{"compound": "Sr2CoO2Br2", "space_group": "I4/mmm", "method": "PBE+D3(BJ)", "volume [Å³ per atom]": 19.2}
{"compound": "PbBi2SnO6", "space_group": "R32", "method": "PBEsol", "volume [Å³ per atom]": 16.6}
{"compound": "chalcopyrite CuGaS2", "space_group": "I-42d", "method": "PBE", "ΔEf [eV/atom]": -0.58}
{"compound": "ordered Cd0.5Zn0.5S", "space_group": "I-42d", "method": "PBE", "modulus of rigidity (Hill average) [GPa]": 24.04, "polycrystalline Young's modulus (Hill) [GPa]": 63.77, "second-order elastic constant C11 [GPa]": 81.70, "second-order elastic constant C12 [GPa]": 51.99, "second-order elastic constant C13 [GPa]": 51.41}
{"compound": "Mn3Co3Sn2", "space_group": "Amm2", "method": "PBE", "D(E) averaged from about 0.2 eV below to about 0.2 eV above EF [states/eV per atom]": 1.055, "spin polarisation of the electronic states near the Fermi level [%]": -37.11, "maximum atom-resolved spin moment [μB]": 2.485}
{"compound": "MnP-type NiGe", "system": "+2% uniaxial strain along [010]", "method": "PET-OMAD-S (machine-learned potential)", "strain energy [meV/atom]": 0.883, "longitudinal stress in uniaxial tension (+) or compression (−) [GPa]": 1.208}
{"compound": "Ga5InN6", "space_group": "P3m1", "system": "-0.5% biaxial strain in the (0001) plane", "method": "r²SCAN", "strain along the (0001) plane normal [%]": 0.257}
{"compound": "Sc5Al2P7", "space_group": "C2/m", "method": "r²SCAN", "avg. NN distance at the P site (6 neighbors) [Å]": 2.631}